{"formula": "cubic cesium titanium iodide", "xc": "Boltzmann transport with scattering in proportion to the density of states (r²SCAN's bands fitted to HSE06's, with spin-orbit coupling)", "thermoelectric power for 10²¹ electrons/cm³ at 600 K assuming a relaxation time inversely proportional to the density of states [μV/K]": -133, "Seebeck coefficient at 600 K and a hole concentration of 10²¹ cm⁻³ with a scattering rate proportional to the density of states [μV/K]": 88}